Calculated properties

Within r²SCAN, near-interfacial V_O (H added) in Si₄O₅N₂/Si(001) (0.6 Å from interface 2 on the Si side) (remark: one site in one model; the same calculation in HSE06 missed its lab check) is found to have a transition level above valence band of Si (0/-1) of 0.76 eV.

an O vacancy with added 2 H near the interface of SiO2 on Si(001) (model 3) (5.6 Å deep in a-SiO₂, measured from interface 1) was studied in TASK (remark: one site in one model; a metastable level in HSE06; the passivant doesn't stay bonded at the defect; includes a wider rearrangement of the stack; its rebonding leaves an atom further out short of a bond; the defect moves or rebonds away from this site; the same calculation in HSE06 missed its lab check), where its transition level above valence band of Si (+4/+3) equals 0.29 eV.

Within HSE, a near-interface V_Si in the HfO₂/SiO₂/Si(110) gate stack (0.8 Å into the Si from interface 1, the upper (110) face of Si against SiO2, at a site bonded to 1 O + 3 Si) (remark: one site in one model; one charge is only metastable; includes a wider rearrangement of the stack; the carrier is trapped on other atoms nearby; this method missed its lab check) is found to have a transition level above valence band of Si (0/-1) of 1.32 eV, a transition level below conduction band of Si (0/-1) of -0.19 eV, a transition level above valence band of amorphous SiO2 (0/-1) of 4.85 eV, a transition level below conduction band of amorphous SiO2 (0/-1) of 2.62 eV, a transition level above valence band of amorphous HfO2 (0/-1) of 4.17 eV and a transition level below conduction band of amorphous HfO2 (0/-1) of 1.38 eV.